Simulation summary

crystal	symmetry	case	functional	remark	result
orthorhombic AgVO₃·H₂O	Pnma, orthorhombic	Cl_O, site 4c at 0.2 0.25 0.23	r²SCAN+rVV10 with HSE06 band edges	further charges may be stable	classical barrier for nonradiative hole capture in charge state 0 0.75 eV
ilmenite-type NbLiO₃	R-3, rhombohedral	F_O	r²SCAN with HSE06 band edges	-	classical barrier for nonradiative hole capture in charge state 0 1.76 eV
monoclinic NbCuO₃	P2₁/c, monoclinic	Cuᵢ	r²SCAN with HSE06 band edges	-	classical barrier height Eb for radiationless electron capture at defect charge +2 0.18 eV
triclinic Ba₃V₂O₁₈P₄	P-1, triclinic	K_Ba, site 2i at 0.42 0.79 0.41	r²SCAN with HSE06 band edges	further charges may be stable	classical barrier height Eb for radiationless electron capture at defect charge 0 0.16 eV
orthorhombic Ga₆Ca₅O₁₄	Cmc2₁, orthorhombic	Mn_Ga, site 8b at 0.14 0.15 0.74	r²SCAN with HSE06 band edges	-	classical barrier height Eb for radiationless electron capture at defect charge +1 0.18 eV
tetragonal TiZrPb₂O₆	P4mm, tetragonal	Nb_Zr	r²SCAN with HSE06 band edges	further charges may be stable	classical barrier for nonradiative hole capture in charge state 0 1.93 eV
orthorhombic Sb₂O₃	Pccn, orthorhombic	Fe_Sb	r²SCAN with HSE06 band edges	further charges may be stable	classical barrier height Eb for radiationless electron capture at defect charge 0 0.01 eV
orthorhombic Al₂Ga₂As₂O₉	Pbam, orthorhombic	substitutional vanadium on the As site	r²SCAN with HSE06 band edges	-	classical barrier height Eb for radiationless electron capture at defect charge +1 0.79 eV
monoclinic SnTiO₃	P2₁/m, monoclinic	Nb_Ti	r²SCAN+rVV10 with HSE06 band edges	-	classical barrier for nonradiative hole capture in charge state 0 0.72 eV; luminescence band maximum for radiative capture of a hole by the defect with charge 0 1.54 eV
monoclinic ZnAsF₅	C2/c, monoclinic	Znᵢ	r²SCAN with HSE06 band edges	further charges may be stable; From another starting structure this defect rearranged the whole cell, so a lower form exists, its energies are upper limits, and its levels may be wrong	classical barrier for nonradiative hole capture in charge state 0 0.23 eV
orthorhombic WLa₂O₆	Pmn2₁, orthorhombic	W_La, site 4b at 0.16 0.01 0.51	r²SCAN with HSE06 band edges	further charges may be stable	classical barrier for nonradiative hole capture in charge state +2 1.05 eV
tetragonal TiPbO₃	P4mm, tetragonal	Ti_Pb	r²SCAN with HSE06 band edges	further charges may be stable	classical barrier for nonradiative hole capture in charge state +1 0.27 eV